Calculated properties

| Formula | Symmetry | Theory | Tuned short-range Hartree–Fock exchange fraction [%] | Mean-square spread of the Wannier orbital chosen for optimal tuning [Å²] |
|---|---|---|---|---|
| orthorhombic K₂AgP | Cmcm, No. 63 | an optimally tuned hybrid (PBE-based) | 23.1 | 3.85 |
| tetragonal Cs₂CaH₄ | I4/mmm, No. 139 | an optimally tuned hybrid (PBE-based) | 42.8 | 2.33 |
| cubic bismuth pyrostannate | - | an optimally tuned hybrid (PBE-based) | 20.9 | 1.63 |
| monoclinic AgPtO₂ | P2/m, No. 10 | an optimally tuned hybrid (PBE-based) | 22.4 | 1.65 |
| AgGaTeSe | I212121 | an optimally tuned hybrid (PBE-based) | 31.0 | 3.21 |
| orthorhombic Sr₂SnSe₄ | Ama2, No. 40 | an optimally tuned hybrid (PBE-based) | 34.8 | 2.43 |
| tetragonal BeCdSi₂P₄ | I-4, No. 82 | an optimally tuned hybrid (PBE-based) | 22.8 | 3.08 |
| monoclinic La₂Ti₂SiO₉ | C2/m, No. 12 | an optimally tuned hybrid (PBE-based) | 22.6 | 1.35 |
| orthorhombic SrAu₂SnS₄ | I222, No. 23 | an optimally tuned hybrid (PBE-based) | 27.5 | 2.16 |
| tetragonal Ag₂AlBS₄ | I-4, No. 82 | an optimally tuned hybrid (PBE-based) | 29.3 | 2.15 |
| Al2SeS | P3m1 | an optimally tuned hybrid (PBE-based) | 14.8 | 4.03 |
| wurtz-stannite Ag₂CdGeS₄ | - | an optimally tuned hybrid (PBE-based) | 26.5 | 2.14 |